Simulation summary

[DFT-PBEsol] HfAl₂MgO₆ (P4/mmm): lowest optical phonon frequency at Γ (imaginary shown as negative) = -219.9 1/cm
[DFT-PBEsol] PbHF (F-43m) (remark: doubtful): mean atomic volume = 16.2 Å³ per atom
[DFT (LDA)] aluminum nitride (F-43m) (remark: doubtful: it includes the strain energy of another functional's geometry): energy relative to the P-6m2 phase = -487.2 meV atom⁻¹
[DFT (r2SCAN)] ScInO₃ (P3m1) (remark: doubtful): mh* (harmonic average over directions) = 1.886 m_e
[rev-vdW-DF2] carbon dioxide (C2/c): calculated minimum direct energy gap = 5.643 eV
[DFT (LDA)] Ni4AuCuSn2 (R-3m): DOS near EF (about ±0.2 eV) = 0.504 states/eV per atom
[DFT-PBEsol] TiTa₂ZrSi₄ (Pmm2) (remark: doubtful: it includes the strain energy of another functional's geometry): enthalpy of formation = -0.44 eV per atom
[DFT (LDA)] Sn2GeSi (C2/m): calculated bandgap energy = 0.00 eV
[PET-OMat-S (machine-learned potential)] In2BiSbTe4 (C2/m): enthalpy of formation = -0.22 eV per atom
[PBE+D3(BJ)] Re3SSe4Te (Cm): density ρ = 9.569 g/cm³, nearest-neighbor distance averaged over all atoms = 2.473 Å, a = 12.82 Å, b = 3.215 Å, lattice parameter c = 10.03 Å, conventional-cell β = 119.7 deg
[PET-OMat-S (machine-learned potential)] Al₂TiBiO₆ (R3): mean atomic volume = 10.6 Å³ per atom
[DFT (r2SCAN)] W₂GeSi₃ (Cmmm): calculated bandgap energy = 0.00 eV
[PBE+D3(BJ)] 1T-SnSSe: a = 3.748 Å, lattice parameter c = 5.897 Å, density ρ = 5.316 g/cm³, nearest-neighbor distance averaged over all atoms = 2.640 Å
[PBE+D3(BJ)] GaIn₃TeSe₃ (Cm), uniaxial [001] strain of +1%: mean atomic volume = 29.5 Å³ per atom
[DFT-PBEsol] Au₄Cr (I4/m), AFM, alternating (001) planes: calculated bandgap energy = 0.00 eV
[DFT (LDA)] sodium yttrium fluoride (R-3m), at 7.5 GPa: calculated bandgap energy = 7.04 eV
[GFN1-xTB (tight binding)] 4H-germanium, +2.25% biaxial strain in (0001), no Poisson relaxation: calculated bandgap energy = 0.00 eV
[DFT (r2SCAN)] PtRu₃ (Imm2), +2.25% biaxial strain parallel to (001): calculated bandgap energy = 0.00 eV
[GW (G0W0@PBEsol)] lithium indium oxide (P4/nmm), +1.5% biaxial strain parallel to (001): calculated minimum direct energy gap = 2.697 eV
[DFT-PBE] AlGaInP₃ (Cm), at 1 GPa (remark: doubtful): conduction-band effective mass = 0.13 m_e
[DFT (r2SCAN)] Ti2Pt2GeSi (P-4m2) (remark: doubtful): average ε∞ = 16.87, static refractive index n(0) averaged over directions = 4.107
[MS2] SiGe2N4 (P21/m) (remark: doubtful): mh* (harmonic average over directions) = 1.401 m_e
[EAM (force field)] NiCoFe₂ (P4/mmm) (remark: doubtful: it relaxed to a cell whose proportions differ from the given one's by over 8%): lowest optical phonon frequency at Γ (imaginary shown as negative) = 192.1 1/cm
[SevenNet-l3i5 (machine-learned potential)] Zn₂CdMg₃O₆ (P3m1): compression modulus = 114 GPa